Simulation summary

A neutral C interstitial in SrAgSi (P63/mmc) (24-atom cell) was studied in vdW-DF3-opt2, where its density of states within about 0.4 eV of the Fermi level equals 0.618 states/eV per atom.
Within N12, Pd7Sn4Pb4 (Pm) is found to have a density of states within about 0.4 eV of the Fermi level of 0.441 states/eV per atom.
Within WC, Rb4PtP2 (C2/m) is found to have a density of states within about 0.4 eV of the Fermi level of 0.706 states/eV per atom.
Within optB88-vdW, a neutral Ti vacancy (next to 7 Rh and 1 Ti) in Ti4Rh3 (R-3) (28-atom cell) is found to have a density of states within about 0.4 eV of the Fermi level of 1.024 states/eV per atom.
A neutral Ti monovacancy in TiWB2 (Amm2) (28-atom cell) was studied in mBEEF, where its density of states within about 0.4 eV of the Fermi level equals 0.299 states/eV per atom.
Within hybrid DFT (HSE06), a neutral Zr-on-Sb antisite (5-fold site) in ZrInSb2 (Amm2) (24-atom cell) is found to have a density of states within about 0.4 eV of the Fermi level of 0.358 states/eV per atom.
Mn on the Ti site (site 1 of 3) in Ti5Si (Cmmm) (1 in 30) was studied in HISS, where its density of states within about 0.4 eV of the Fermi level equals 0.684 states/eV per atom.
Hf on the Sc site in Sc2TiRh5B2 (P4/mbm) (1 in 8) was studied in DFT-PBEsol, where its density of states within about 0.4 eV of the Fermi level equals 0.326 states/eV per atom.
Within DFT (r2SCAN), Au2AgCuIn2 (P-4m2) is found to have a density of states within about 0.4 eV of the Fermi level of 0.363 states/eV per atom.
Within DFT-PBEsol, a neutral Y vacancy (site 2 of 2) in La12Y3Sc (P4/mmm) (32-atom cell) is found to have a density of states within about 0.4 eV of the Fermi level of 1.500 states/eV per atom.
Within DFT (r2SCAN), a neutral Ni monovacancy in Co2NiAl (I-4m2) (32-atom cell) is found to have a density of states within about 0.4 eV of the Fermi level of 0.766 states/eV per atom, a spin polarisation near the Fermi level of -57.88 %, a net spin moment of the cell of 25.37 μB and a largest spin moment on one atom of 1.835 μB.
Within OFR2, Ta3Ir (Pm-3n) is found to have a density of states within about 0.4 eV of the Fermi level of 0.538 states/eV per atom.